DFT results

- LuYAl2O6 in P4/mmm, at 16 GPa: GGA-PBEsol volume 9.2 Å³ per atom
- ordered Mg0.5Zn0.5O in P4/mmm, #123, -3% biaxial strain in the (001) plane: GGA-PBEsol lattice constant a 2.914 Å, lattice constant c 4.360 Å, density 5.459 g/cm³, mean distance to the nearest neighbour 2.060 Å, shortest distance from Mg to its first shell of neighbours 2.060 Å, longest distance from Mg to its first shell of neighbours 2.180 Å
- ordered Ba0.5Sr0.5ZrO3 in P4/mmm, #123: GGA-PBE density 5.620 g/cm³, mean distance to the nearest neighbour 2.267 Å, lattice constant a 4.205 Å, lattice constant c 8.410 Å, mean distance from the Zr site to its first shell of neighbours 2.100 Å
- ordered GaTe0.5Se0.5 in R3m, #160, at 3 GPa: PBEsol+D3(BJ) (remark: without LO-TO splitting) highest zone-center phonon frequency 316 cm⁻¹
- Sn2Si4C5Ge in P3m1, #156, +1.5% biaxial strain in the (0001) plane: GGA-PBE lattice constant a 3.431 Å, lattice constant c 16.90 Å, density 4.649 g/cm³, mean distance to the nearest neighbour 1.994 Å, shortest distance from Si to its first shell of neighbours 1.889 Å, longest distance from Si to its first shell of neighbours 2.064 Å
- TiCoCuAl in P4mm, #99: r²SCAN density of states within about 0.2 eV of the Fermi level 0.642 states/eV per atom, mean Fermi velocity 3.092 10⁵ m/s
- boron nitride (BN) in Fmm2, #42, +3% biaxial strain in the (010) plane: rev-vdW-DF2 computed band gap 3.20 eV [experiment: unstrained BN (hexagonal, P63/mmc): band gap 6.4 eV (approximate)]
- rock salt calcia in Fm-3m, #225, +1% biaxial strain in the (001) plane: HSE computed band gap 5.28 eV [experiment: unstrained CaO (Fm-3m): band gap 6.9 eV (direct, from optical data)]